Crystal  Case  Functional  Mean Fe-C bond length [Å]  Mean Fe-Te bond length [Å]  Mean bridged Fe-Fe distance [Å]  Shortest intermolecular Te-O contact [Å]  Shortest intermolecular O-C contact [Å]  Shortest intermolecular Te-Te contact [Å]
solid-phase Fe$_{3}$(CO)$_{9}$Te$_{2}$  molecular solid, P-1, 2 f.u. per primitive cell  rev-vdW-DF2  1.768  2.540  2.733  3.33  3.16  3.91